First-principles data

Task: estimate the PET-OMAD-S+D3(BJ) (machine-learned potential) result for Sn3Ge3N8 (P-6) (remark: without LO-TO splitting).
Answer: highest zone-center phonon frequency 838 cm-1

Q: What does LCBOP (force field) give for carbon (Fd-3m) (-2% uniaxial strain along [001]) (remark: without LO-TO splitting)?
A: The highest zone-center phonon frequency is 1236 cm-1.
As measured, unstrained C (diamond, Fd-3m) has a highest zone-centre phonon of 1331 cm⁻¹ (Raman).